Relaxed structures from a DFT study of the Mo2N (fcc metal with ordered N in half of its octahedral holes)(001) / fcc Rh(111) junction

They can include metastable forms and reference structures, such as a clean host or a free molecule. Learned potentials proposed many of the starting structures, and made any amorphous part.

The stack (52 Mo, 26 N and 75 Rh atoms), relaxed in r2SCAN under constraints:
153
Lattice="9.6018 0 0 -0.1863 9.5983 0 0 0 33" pbc="T T F"
Mo 7.663 0.96 6.5
Mo 3.785 2.879 6.5
Mo -0.093 4.799 6.5
Mo 5.631 6.719 6.5
Mo 1.753 8.638 6.5
N 2.862 0.96 6.625
N 8.586 2.879 6.625
N 4.708 4.799 6.625
N 0.83 6.719 6.625
N 6.554 8.638 6.625
Mo 4.801 0 6.736
Mo 0.923 1.92 6.736
Mo 6.647 3.839 6.736
Mo 2.769 5.759 6.736
Mo 8.493 7.679 6.736
Mo 0 0 8.469
Mo 5.724 1.92 8.469
Mo 1.846 3.839 8.469
Mo 7.57 5.759 8.469
Mo 3.692 7.679 8.469
N 7.663 0.96 8.58
N 3.785 2.879 8.58
N -0.093 4.799 8.58
N 5.631 6.719 8.58
N 1.753 8.638 8.58
Mo 2.862 0.96 8.705
Mo 8.586 2.879 8.705
Mo 4.708 4.799 8.705
Mo 0.83 6.719 8.705
Mo 6.554 8.638 8.705
Mo 0.908 1.918 10.369
Mo 4.787 0 10.457
N 9.595 0.013 10.52
N 5.708 1.911 10.525
N 1.858 3.808 10.542
N 7.555 5.768 10.537
N 3.691 7.675 10.54
Mo 6.625 3.832 10.601
Mo 7.653 0.934 10.747
Mo -0.046 4.751 10.725
Mo 2.769 5.776 10.661
Mo 5.647 6.71 10.748
Mo 8.47 7.7 10.669
Mo 1.711 8.628 10.721
Mo 3.85 2.964 10.769
N 0.92 1.913 12.375
N 4.771 0.026 12.482
Mo 8.715 2.846 12.482
Mo 4.785 4.953 12.522
Mo 0.81 6.709 12.476
Mo 6.43 8.55 12.548
Mo 5.875 1.921 12.617
Mo 2.014 3.93 12.622
Mo 7.723 5.667 12.619
Mo 3.495 7.761 12.628
Mo 9.408 9.461 12.588
Mo 2.74 0.954 12.651
N 6.674 3.858 12.677
N 2.756 5.81 12.791
N 8.485 7.623 12.773
N 9.225 2.904 14.493
N 0.785 6.721 14.538
N 6.511 7.908 14.538
N 1.974 0.988 14.622
N 5.56 1.923 14.649
N 4.654 5.58 14.555
Mo 1.71 8.566 14.583
Mo 9.447 4.927 14.976
Mo 8.547 7.729 14.997
Mo 1.763 2.935 15.096
Mo 6.569 5.745 15.122
Mo 2.635 5.842 15.056
Mo 6.668 0.238 15.181
Mo 9.403 0.945 15.216
Mo 7.315 2.96 15.169
Mo 4.527 3.658 15.192
Mo 4.572 7.787 15.193
Mo 3.886 0.877 15.319
Rh 8.226 6.158 17.114
Rh 6.303 4.219 17.228
Rh 3.016 7.407 17.224
Rh 0.483 8.094 17.191
Rh 8.872 3.614 17.274
Rh 3.724 4.856 17.33
Rh 1.163 5.482 17.271
Rh 7.57 8.71 17.293
Rh 4.97 9.332 17.311
Rh 7.044 1.68 17.395
Rh 4.444 2.32 17.434
Rh 1.886 2.939 17.424
Rh 5.654 6.765 17.389
Rh 2.57 0.36 17.459
Rh 0.044 1.045 17.496
Rh 7.807 4.661 19.543
Rh 0.091 6.582 19.517
Rh 6.609 0.166 19.61
Rh 4.044 0.794 19.636
Rh 8.498 2.103 19.625
Rh 5.928 2.725 19.604
Rh 3.351 3.381 19.635
Rh 0.778 4.026 19.591
Rh 5.217 5.294 19.579
Rh 2.653 5.949 19.585
Rh 7.123 7.225 19.556
Rh 4.537 7.849 19.588
Rh 1.981 8.473 19.595
Rh 9.005 9.122 19.598
Rh 1.488 1.454 19.663
Rh 8.097 0.6 21.809
Rh 5.521 1.243 21.811
Rh 2.954 1.891 21.832
Rh 0.374 2.537 21.815
Rh 7.405 3.172 21.81
Rh 4.839 3.813 21.807
Rh 2.259 4.457 21.808
Rh 9.284 5.096 21.783
Rh 6.722 5.723 21.774
Rh 4.143 6.366 21.804
Rh 1.561 7.006 21.801
Rh 8.597 7.638 21.787
Rh 6.025 8.274 21.804
Rh 3.448 8.92 21.82
Rh 0.874 9.561 21.823
Rh 2.542 0.404 23.985
Rh 9.571 1.044 23.985
Rh 6.998 1.684 23.985
Rh 4.425 2.324 23.985
Rh 1.852 2.963 23.985
Rh 8.881 3.603 23.985
Rh 6.308 4.243 23.985
Rh 3.735 4.883 23.985
Rh 1.162 5.523 23.985
Rh 8.191 6.163 23.985
Rh 5.618 6.803 23.985
Rh 3.045 7.443 23.985
Rh 0.473 8.082 23.985
Rh 7.502 8.722 23.985
Rh 4.929 9.362 23.985
Rh 6.593 0.197 26.19
Rh 4.02 0.837 26.19
Rh 1.448 1.477 26.19
Rh 8.476 2.117 26.19
Rh 5.904 2.757 26.19
Rh 3.331 3.397 26.19
Rh 0.758 4.037 26.19
Rh 7.787 4.677 26.19
Rh 5.214 5.316 26.19
Rh 2.641 5.956 26.19
Rh 0.068 6.596 26.19
Rh 7.097 7.236 26.19
Rh 4.524 7.876 26.19
Rh 1.951 8.516 26.19
Rh 8.98 9.156 26.19

One of the parted halves (50 Mo and 25 N atoms), relaxed in r2SCAN with the first 30 atoms held:
75
Lattice="9.6018 0 0 -0.1863 9.5983 0 0 0 33" pbc="T T F"
Mo 7.663 0.96 6.5
Mo 3.785 2.879 6.5
Mo -0.093 4.799 6.5
Mo 5.631 6.719 6.5
Mo 1.753 8.638 6.5
N 2.862 0.96 6.625
N 8.586 2.879 6.625
N 4.708 4.799 6.625
N 0.83 6.719 6.625
N 6.554 8.638 6.625
Mo 4.801 0 6.736
Mo 0.923 1.92 6.736
Mo 6.647 3.839 6.736
Mo 2.769 5.759 6.736
Mo 8.493 7.679 6.736
Mo 0 0 8.469
Mo 5.724 1.92 8.469
Mo 1.846 3.839 8.469
Mo 7.57 5.759 8.469
Mo 3.692 7.679 8.469
N 7.663 0.96 8.58
N 3.785 2.879 8.58
N -0.093 4.799 8.58
N 5.631 6.719 8.58
N 1.753 8.638 8.58
Mo 2.862 0.96 8.705
Mo 8.586 2.879 8.705
Mo 4.708 4.799 8.705
Mo 0.83 6.719 8.705
Mo 6.554 8.638 8.705
Mo 0.922 1.921 10.349
Mo 6.646 3.84 10.35
Mo 2.767 5.761 10.35
Mo 8.492 7.679 10.349
Mo 4.801 0.001 10.35
N 0.002 0 10.582
N 5.726 1.92 10.583
N 1.848 3.839 10.583
N 7.572 5.758 10.582
N 3.694 7.678 10.582
Mo 7.665 0.96 10.697
Mo 3.787 2.88 10.696
Mo -0.091 4.797 10.697
Mo 5.632 6.718 10.698
Mo 1.754 8.637 10.697
N 0.929 1.919 12.435
N 6.651 3.837 12.436
N 2.771 5.758 12.436
N 8.497 7.678 12.434
N 4.62 9.597 12.436
Mo 2.865 0.966 12.563
Mo 8.588 2.879 12.563
Mo 4.704 4.789 12.564
Mo 0.83 6.719 12.563
Mo 6.557 8.643 12.563
Mo 9.599 0.002 12.706
Mo 5.721 1.922 12.708
Mo 1.857 3.836 12.708
Mo 7.581 5.755 12.705
Mo 3.69 7.681 12.705
Mo 7.666 0.96 14.347
Mo -0.09 4.8 14.347
Mo 5.636 6.721 14.34
Mo 1.756 8.636 14.346
Mo 0.917 1.919 14.439
Mo 3.788 2.878 14.352
Mo 6.648 3.849 14.44
Mo 2.777 5.764 14.439
Mo 8.489 7.679 14.438
Mo 4.607 9.595 14.439
N 2.857 0.962 14.712
N 8.584 2.882 14.712
N 4.71 4.801 14.713
N 0.832 6.719 14.71
N 6.551 8.641 14.711

One of the parted halves (75 Rh atoms), relaxed in r2SCAN with the first 30 atoms held:
75
Lattice="9.6018 0 0 -0.1863 9.5983 0 0 0 33" pbc="T T F"
Rh 8.008 0.609 23.439
Rh 5.435 1.249 23.439
Rh 2.862 1.889 23.439
Rh 0.289 2.529 23.439
Rh 7.318 3.169 23.439
Rh 4.745 3.809 23.439
Rh 2.172 4.449 23.439
Rh 9.201 5.088 23.439
Rh 6.628 5.728 23.439
Rh 4.055 6.368 23.439
Rh 1.482 7.008 23.439
Rh 8.511 7.648 23.439
Rh 5.938 8.288 23.439
Rh 3.366 8.928 23.439
Rh 0.793 9.568 23.439
Rh 6.529 0.176 25.644
Rh 3.957 0.816 25.644
Rh 1.384 1.456 25.644
Rh 8.413 2.096 25.644
Rh 5.84 2.735 25.644
Rh 3.267 3.375 25.644
Rh 0.694 4.015 25.644
Rh 7.723 4.655 25.644
Rh 5.15 5.295 25.644
Rh 2.577 5.935 25.644
Rh 0.004 6.575 25.644
Rh 7.033 7.215 25.644
Rh 4.46 7.855 25.644
Rh 1.887 8.494 25.644
Rh 8.916 9.134 25.644
Rh 7.982 0.633 16.878
Rh 5.409 1.273 16.877
Rh 2.837 1.913 16.878
Rh 0.263 2.552 16.879
Rh 7.292 3.192 16.878
Rh 4.72 3.831 16.878
Rh 2.146 4.471 16.878
Rh 9.177 5.112 16.877
Rh 6.602 5.752 16.878
Rh 4.029 6.392 16.879
Rh 1.457 7.031 16.878
Rh 8.486 7.671 16.877
Rh 5.912 8.31 16.877
Rh 3.34 8.953 16.878
Rh 0.766 9.59 16.879
Rh 6.507 0.199 19.043
Rh 3.933 0.839 19.042
Rh 1.361 1.48 19.042
Rh 8.389 2.12 19.041
Rh 5.816 2.759 19.042
Rh 3.244 3.4 19.041
Rh 0.67 4.038 19.043
Rh 7.699 4.678 19.042
Rh 5.126 5.319 19.043
Rh 2.553 5.958 19.041
Rh -0.019 6.598 19.043
Rh 7.01 7.239 19.04
Rh 4.437 7.878 19.042
Rh 1.863 8.518 19.042
Rh 8.892 9.158 19.042
Rh 2.455 0.404 21.243
Rh 9.485 1.044 21.243
Rh 6.912 1.684 21.243
Rh 4.339 2.324 21.243
Rh 1.766 2.964 21.243
Rh 8.795 3.603 21.243
Rh 6.221 4.243 21.244
Rh 3.649 4.884 21.243
Rh 1.076 5.524 21.243
Rh 8.105 6.163 21.243
Rh 5.532 6.804 21.243
Rh 2.96 7.443 21.243
Rh 0.386 8.083 21.243
Rh 7.415 8.723 21.242
Rh 4.842 9.362 21.243
